Calculated properties

With SCAN, we obtain for B3 BeTe (strained +3.38% in shear between [110] and [001]) an energy relative to the unstrained structure of 4.227 meV per atom and a tangential stress of 1.780 GPa. With MACE-MPA-0+D3(BJ) (machine-learned potential), we obtain for TiSi$_2$C$_3$ in I$\bar{4}$m2 ([001] axis strained uniaxially by +0.75%) an energy relative to the unstrained structure of 0.235 meV per atom and a uniaxial stress (+ tensile, − compressive) of 0.918 GPa. With r2SCAN, we obtain for chalcopyrite ZnSnN$_2$ in I$\bar{4}$2d ([001] axis strained uniaxially by -1%) an energy relative to the unstrained structure of 0.619 meV per atom and a uniaxial stress (+ tensile, − compressive) of -1.109 GPa. Calculations on ZnGa$_4$P$_4$S in R3m ((11$\bar{2}$0)-plane biaxial strain: +1%) with PBEsol yield an energy relative to the unstrained structure of 2.183 meV per atom and a half-trace of the in-plane stress tensor (compression negative) of 1.732 GPa. With PET-MAD-S 1.6 (machine-learned potential), we obtain for beta-BeO ([001] axis strained uniaxially by -1%) an energy relative to the unstrained structure of 0.998 meV per atom and a uniaxial stress (+ tensile, − compressive) of -4.457 GPa. With r2SCAN, we obtain for SrLaAsS in R3m (strained +5.4% in shear between [11$\bar{2}$0] and [0001]) an energy relative to the unstrained structure of 11.21 meV per atom and a tangential stress of 2.288 GPa. Calculations on BaNb2O6 in C2/m (-0.8% uniaxial strain along [001]) with SevenNet-l3i5 (machine-learned potential) yield an energy relative to the unstrained structure of 0.387 meV per atom and a uniaxial stress (+ tensile, − compressive) of -0.955 GPa. With PBEsol, we obtain for ferroelectric LiNbO$_3$ in R3c ([0001] axis strained uniaxially by +2.4%) an energy relative to the unstrained structure of 3.660 meV per atom and a uniaxial stress (+ tensile, − compressive) of 4.662 GPa. With PET-OMAD-S (machine-learned potential), we obtain for AgAlSe$_2$ in P$\bar{4}$m2 ((001)-plane biaxial strain: -1.5%) an energy relative to the unstrained structure of 1.816 meV per atom and a half-trace of the in-plane stress tensor (compression negative) of -0.832 GPa. With GFN1-xTB (tight binding), we obtain for InGa$_2$P$_2$As in I$\bar{4}$m2 ((001)-plane biaxial strain: +3.6%) an energy relative to the unstrained structure of 16.01 meV per atom and a half-trace of the in-plane stress tensor (compression negative) of 2.896 GPa. With r2SCAN, we obtain for CaBi in P6$_3$/mmc ((0001)-plane biaxial strain: -1.6%) (remark: doubtful) an energy relative to the unstrained structure of 4.806 meV per atom. With PBEsol, we obtain for Ba$_2$AlNbO$_6$ in Fm$\bar{3}$m ([111] axis strained uniaxially by +1%) an energy relative to the unstrained structure of 1.184 meV per atom and a uniaxial stress (+ tensile, − compressive) of 3.023 GPa.